- ScSbO4 in P21/c, No. 14: r2SCAN lattice constant a 5.715 Å, lattice constant b 4.734 Å, lattice constant c 5.659 Å, density 5.380 g/cm³, mean distance to the nearest neighbour 1.991 Å, β of the conventional cell 111.5 °
- pentacopper silicide (Cu5Si) in P-62m, No. 189: r2SCAN lattice constant a 4.396 Å, lattice constant c 4.127 Å, density 8.314 g/cm³, mean distance to the nearest neighbour 2.511 Å, shortest distance from Cu to its first shell of neighbours 2.491 Å, longest distance from Cu to its first shell of neighbours 2.562 Å; vs lab value: Cu5Si (cubic, P4332): density 7.9 g/cm³
- GaBP2 in R3m, No. 160: r2SCAN lattice constant a 3.528 Å, lattice constant c 17.61 Å, density 3.740 g/cm³, mean distance to the nearest neighbour 2.075 Å, shortest distance from Ga to its first shell of neighbours 2.251 Å, longest distance from Ga to its first shell of neighbours 2.337 Å
- Hg4Mg3Se2Te5 in R3m, No. 160: r2SCAN lattice constant a 4.536 Å, lattice constant c 77.30 Å, density 6.045 g/cm³, mean distance to the nearest neighbour 2.738 Å